Calculated properties

With LDA, we obtain for tetragonal MnFePdNi [P4mm, tetragonal] a magnetization M of 1.82 μ_B/atom.

With r²SCAN, we obtain for trigonal ZrVN₂ [P-3m1, trigonal] a magnetization M of 0.38 μ_B/atom.

Calculations on a free-standing 2D crystal of CrOI with r²SCAN (remark: not the ground state) yield a magnetization M of 1.00 μ_B/atom.

With PBE+U, we obtain for orthorhombic Cr₂O₃F [Amm2, orthorhombic] a magnetization M of 0.83 μ_B/atom.

With PBEsol, we obtain for tetragonal Co₃Ni₃Sb₂ [P4mm, tetragonal] (+0.5% uniaxial strain along [100]) a magnetization M of 0.14 μ_B/atom.

Calculations on triclinic lithium manganese(III) oxide [P-1, triclinic] (-4.5% biaxial strain in the (001) plane, other dimensions held) with HSE06 yield a magnetization M of 0.00 μ_B/atom.

Calculations on a free-standing 2D crystal of iron telluride with PBE yield a magnetization M of 0.97 μ_B/atom.

Calculations on Co4GaGe3 [R3] (-2% biaxial strain in the (11-20) plane) with PBEsol yield a magnetization M of 0.12 μ_B/atom.